Simulation summary

Q: What does optB88-vdW//rev-vdW-DF2 give for BN(CH3)2* → N(CH3)2* + B* on Mo(110) (remark: not checked against measurements)?
A: The reaction energy at infinite separation of the adsorbed species is 0.48 eV.

Q: What does r²SCAN-D4//ωB97X-D3(BJ) give for the gas-phase dissociative ionization e⁻ + Zn(SiMe3)2 → Zn(SiMe3)⁺ + SiMe3 + 2 e⁻ (remark: not checked against measurements)?
A: The Eth (thermochemical, 0 K) is 8.57 eV.

Q: What does r²SCAN+rVV10 give for single Co atom on freestanding 1H-MoSe2 monolayer with one Se vacancy in the top Se layer (where it lands from above)?
A: The Co Bader charge is 0.14 e, the Hirshfeld spin moment of Co is 1.78 μ_B, the M_tot is 1 μ_B and the shortest Co-Mo distance is 2.49 Å.

Q: What does RPBE give for the Σ29 (520)[001] symmetric tilt grain boundary in fluorite NiSi2 (remark: not checked against measurements; a lower structure may exist; may depend on the cell's size)?
A: The W_sep is 1.52 J m-2.

Q: What does r²SCAN+rVV10//rev-vdW-DF2 give for the reaction HI* + Br* → HBr* + I* on W(110) (remark: the same calculation in rev-vdW-DF2 missed its lab check)?
A: The barrier height from the separately adsorbed reactants is 0.23 eV.

Q: What does LAK on r²SCAN geometries give for an O vacancy holding one H (charge 0; as H on metal; the missing O was bonded to 1 In and 3 Ga; nearest metals Ga at 1.9 Å, Ga at 2.1 Å, In at 2.3 Å, Ga at 2.3 Å and In at 3.5 Å) in amorphous oxide of In and Ga in the atomic ratio 1:5 (remark: not checked against measurements; a learned potential made the glass; it may ionize in a larger cell; this form is never the stable one in HSE06)?
A: The rms EPR linewidth ΔB_rms (whole pattern, In, Ga and H hyperfine structure) is 135.6 mT, the overall ESR hyperfine broadening from In, Ga and H nuclei (standard deviation σ, single dominant nucleus excluded) is 10.6 mT and the normalized participation ratio of the spin density (~180-atom cell) is 0.026.

Task: estimate the r²SCAN+rVV10 on rev-vdW-DF2 geometries result for an ordered monolayer of the phosphonic acid C8H19O3P (R-PO(OH)2 → RPO3H* + ½ H2, R = octyl) on clean Ru(0001) (3.17 molecules per nm², 1 per cell) (remark: not checked against measurements).
Answer: SAM formation energy per molecule vs the unfunctionalized surface and gas-phase precursor (negative if exothermic) -2.86 eV and work function Φ of the uncoated substrate 5.17 eV

Task: estimate the ωB97M-V//r²SCAN+rVV10 result for the reaction Si-H* + Ru(tmm)(CO)3 → Si-Ru(CO)3(tmm·H)* (Ru(tmm)(CO)3 = tricarbonyl(trimethylenemethane)ruthenium) on H/Si0.5Ge0.5(100)-(2×1) (two H per dimer, one on each atom) (1.22 nm² cell) (remark: r2SCAN+rVV10 missed its lab check on barriers; from a constrained structure, not a true saddle; one random arrangement of the alloy).
Answer: energy barrier with respect to the adsorbed state 1.99 eV and ETS relative to the separated reactants 1.47 eV